We ran r²SCAN+rVV10 on the reaction SiH3(NiPr2) → SiH3* + NiPr2* (SiH3(NiPr2) = (diisopropylamino)silane) at a full inhibitor layer of aniline (bound by aniline → C6H6N* + ½ H2; 2.7 per nm²) on clean (110) surface of tungsten (1.48 nm² cell) (remark: not checked against measurements; other bonds change too; the inhibitors move aside, over an unknown barrier) and found that its reaction energy from the separated reactants to the adsorbed products is 0.62 eV.